DFT results

Formula & Symmetry & System & Functional & Remark & Result & experiment \\
\hline
α-Si3N4 & P31c & Ca on Si's site, on the 6c site with 4 N neighbours at a mean 1.74 Å & r2SCAN with HSE06 band edges + a polaron self-interaction correction & the host's gap may be too narrow & transition level above valence band (-1/-2) 3.13 eV; transition level below conduction band (-1/-2) 3.01 eV & - \\
rhombohedral MoS2 & - & silicon at the sulfur position, 3a site, CN = 3 (Mo), d_avg = 2.40 Å & HSE06 hybrid DFT & a lower state may be missing; a charge may not be stable & transition level above valence band (-1/-2) 1.04 eV; transition level below conduction band (-1/-2) 0.30 eV & - \\
c-BN & - & magnesium at the boron position & HSE06 hybrid DFT & not converged with the cell's size; the host's gap may be too narrow; not checked against measurements & transition level above valence band (+1/0) 0.13 eV; transition level below conduction band (+1/0) 5.66 eV & - \\
m-ZrO2 & - & rhenium at the zirconium position, net spin moment: 2 μB for charge -1, 1 μB for charge -2, metastable defect configuration for charge -1 & HSE06 hybrid DFT & one charge is never the lowest (negative U); the spin is unsure & transition level above valence band (-1/-2) 4.79 eV; transition level below conduction band (-1/-2) 0.50 eV & - \\
an extra Co atom in amorphous Si3N4 & - & mean over cells' lowest sites & DD-PBE0 on r2SCAN geometries & not checked against measurements; a learned potential made the glass; the guest binds to a flaw of the glass in some cells; charge or spin leaves the guest in some cells; an electronic state is unsure; inside a band & transition level above valence band (+3/+2) -0.10 eV & - \\
monoclinic Ga2O3 & - & nitrogen at the oxygen position, 4-fold Ga-coordinated O site, mean distance 2.01 Å, total magnetic moment 1 μB for q = 0 and 0 μB for q = -1, metastable configuration for q = 0 & DD-r2SCAN & - & transition level above valence band (0/-1) 2.54 eV; transition level below conduction band (0/-1) 3.00 eV & Ga2O3 (β, C2/m): defect level above the valence band 0.165 eV (film, for N, acceptor) \\
intralayer Pt interstitial in free-standing monolayer 1T-PtSe2 & - & - & dielectric-dependent range-separated hybrid r2SCAN & the same atoms are lower as another defect; such values missed their lab check & transition level above valence band (+1/0) 0.71 eV; transition level below conduction band (+1/0) 1.76 eV; transition level relative to the vacuum level (+1/0) -5.73 eV; transition level above valence band (0/-1) 1.80 eV; transition level below conduction band (0/-1) 0.67 eV; transition level relative to the vacuum level (0/-1) -4.64 eV & - \\
a vacancy of Se beside a vacancy of Se across the layer in free-standing monolayer 2H-MoSe2 & - & - & dielectric-dependent range-separated hybrid r2SCAN & such values missed their lab check & transition level above valence band (0/-1) 1.74 eV; transition level below conduction band (0/-1) 0.70 eV; transition level relative to the vacuum level (0/-1) -4.25 eV & - \\
Dy2O3 & Ia-3, No. 206 & tantalum at the dysprosium position, Wyckoff 24d, CN = 6 (O), d_avg = 2.28 Å & r2SCAN with HSE06 band edges & spin-orbit coupling matters here, and is left out; less sure for a partly filled d or f shell; a charge may not be stable; the host's gap may be too narrow & transition level above valence band (+2/+1) 4.60 eV; transition level below conduction band (+2/+1) 0.85 eV; transition level above valence band (+1/0) 4.63 eV; transition level below conduction band (+1/0) 0.82 eV & - \\
alpha-Al2O3 & R-3c, No. 167 & tungsten in an interstitial position, charge-state-specific ground-state geometry & HSE06 hybrid DFT & the same atoms are lower as another defect; a doubtful state; not checked against measurements & transition level above valence band (+4/+2) 3.27 eV; pressure coefficient of the transition level's height above the valence band (+4/+2) -13 meV/GPa; pressure coefficient of the transition level's depth below the conduction band (+4/+2) 64 meV/GPa & - \\
intralayer C interstitial in free-standing monolayer 1T-SnS2 & - & - & r2SCAN+rVV10 + SOC & such values missed their lab check & transition level above valence band (+2/+1) 0.80 eV; transition level below conduction band (+2/+1) 1.15 eV; transition level relative to the vacuum level (+2/+1) -6.31 eV & - \\
W_S–V_S complex with the vacancy across the layer in free-standing monolayer 2H-WS2 & - & - & HSE06 hybrid DFT & such values missed their lab check & transition level above valence band (+2/+1) -0.48 eV; transition level below conduction band (+2/+1) 2.84 eV; transition level relative to the vacuum level (+2/+1) -6.59 eV; transition level above valence band (+1/0) 0.60 eV; transition level below conduction band (+1/0) 1.76 eV; transition level relative to the vacuum level (+1/0) -5.51 eV & - \\
ZnTe & F-43m & Si on Te's site & G0W0@r2SCAN + r2SCAN+rVV10 relaxation energies & spin-orbit coupling matters here, and is left out; not converged with the cell's size; not checked against measurements & transition level above valence band (-1/-2) 1.24 eV & - \\
4H-SiC & - & tungsten in an interstitial position, spin state with total moment 0 μB for defect charge +2 and 1 μB for defect charge +1 & DD-r2SCAN & - & transition level above valence band (+2/+1) 1.32 eV; transition level below conduction band (+2/+1) 2.19 eV & - \\
monoclinic As2Se3 & P2_1/c, No. 14 & gallium at the arsenic position, 4e position, CN = 3 (Se), average neighbour distance 2.42 Å & DD-RSH-CAM & a charge may not be stable; a lower state may be missing & transition level above valence band (0/-2) 2.15 eV; transition level below conduction band (0/-2) 0.03 eV & - \\
GaN & - & arsenic at the nitrogen position next to arsenic at the nitrogen position, charge-state-specific ground-state geometry & r2SCAN meta-GGA & not checked against measurements & transition level above valence band (+2/+1) 0.56 eV; pressure coefficient of the transition level's height above the valence band (+2/+1) 5 meV/GPa; pressure coefficient of the transition level's depth below the conduction band (+2/+1) 31 meV/GPa & - \\